Q: What does rev-vdW-DF2 give for the band of the bend of OH bonded to Si (mixed with the Si-O stretch of OH bonded to Si; motion of the slab's own bonds; one mode per cell) at the reacting site before the step O-SiMe3* + SiH2(NEt2)2 → O-SiH2(NEt2)* + SiMe3(NEt2) (earlier: SiMe3(NMe2) binds at O-H and loses NMe2 as HNMe2) on OH-terminated α-cristobalite SiO2(101) with 4.9 single Si-OH groups per nm² (cell area 1.6 nm²) (remark: not checked against measurements)?
A: The IIR per cell (E ⊥ surface) is 4.7 km/mol.